DFT results

According to DD-PBE0 on HSE06 geometries, a Bi_Hf center in m-hafnium oxide (charge 0, spin 1/2, about C1 symmetry, nucleus: O with 2 Hf at 2.02 to 2.12 Å and 1 Bi at 2.12 Å, 2.12 Å from the atom with the most spin) (remark: this charge is never the stable one) has an isotropic hyperfine interaction with the oxygen-17 nucleus of -41.4 MHz, a ¹⁷O dipolar hyperfine coupling T (A∥ = a_iso + 2T) of -19.2 MHz, an eQV_zz/h at the ¹⁷O nucleus of -3.41 MHz and a Voronoi atomic spin population ρ of 0.110 electrons. According to HSE06, the F_O-Si_Zr complex in monoclinic zirconia (charge 0, spin 1/2, on the O site with 4 Zr at a mean 2.21 Å, about C1 symmetry, nucleus: O with 1 Si at 1.66 Å and 2 Zr at 2.13 to 2.22 Å, 1.66 Å from the atom with the most spin) (remark: this charge is never the stable one) has an isotropic hyperfine interaction with the oxygen-17 nucleus of -62.0 MHz, a ¹⁷O dipolar hyperfine coupling T (A∥ = a_iso + 2T) of -8.70 MHz, an eQV_zz/h at the ¹⁷O nucleus of -3.21 MHz, an EFG asymmetry (V_xx − V_yy)/V_zz of 0.53, a Voronoi atomic spin population ρ of 0.053 electrons and a s-projected spin magnetization within the atom's PAW sphere of 0.007 electrons.